First-principles data

Formula; Symmetry; Method; Result
Ca2Pt7AlP3; I-4m2; r2SCAN meta-GGA; "bare intraband plasma frequency ħω_p 2.47 eV; lowest principal unscreened plasma frequency 0.99 eV; lowest plasmon energy ħω_pl 16.03 eV; solar-weighted absorptance of an optically thick sample 44 %; daylight transmission at 10 nm thickness 24 %; spectral width of the indefinite-permittivity range 0.00 eV"
ZrCo3Si2; P6/mmm; r2SCAN meta-GGA; "real relative permittivity (n² − k²) at 633 nm 2.4; imaginary part of the dielectric function at 633 nm 20"
CsK2Au3As2; R-3m; r2SCAN+rVV10; "unsigned quadrupole coupling constant (QCC) of K 1.15 MHz; highest ν_NQR(K) 0.575 MHz; V_zz(As) 0.97 ×10²¹ V/m²; As-site field-gradient asymmetry parameter 0.00; unsigned quadrupole coupling constant (QCC) of As 7.31 MHz; highest ν_NQR(As) 3.66 MHz"
LaRh2Zn9; I4_1/amd; r2SCAN meta-GGA; "average atomic basin volume of lanthanum from Bader analysis 22.4 Å^3; average atomic basin volume of rhodium from Bader analysis 19.0 Å^3; average atomic basin volume of zinc from Bader analysis 14.4 Å^3"
CrCmTeO6; P-31c; r2SCAN+U; "site-projected magnetic moment of Cr -2.42 μB; Cm magnetic moment 6.46 μB"
PrHo3S6; P21/m; r2SCAN meta-GGA; "Ho–S nearest-neighbor distance 2.64 angstrom; Pr–S nearest-neighbor distance 2.92 angstrom"
Cs2EuV4O12; P4/mmm; r2SCAN meta-GGA; volume 18.0 A^3/atom
Mg2NiAs2; P6_3/mmc; r2SCAN meta-GGA; "absorptive part of the interband relative permittivity at 3 eV 5.4; absorptive part of the interband relative permittivity at 5 eV 8.0"